formula; case; theory; remark; minimum formation energy among the sites for charge +2 [eV]
low-density amorphous InGaZnO4 (4.75 g/cm³) with an O vacancy; sample #8 (168 atoms), Fermi level at the CBM, relative to ½O2; r2SCAN; "a learned potential made the glass; not checked against measurements; corrected for the glass's own relaxation"; 2.40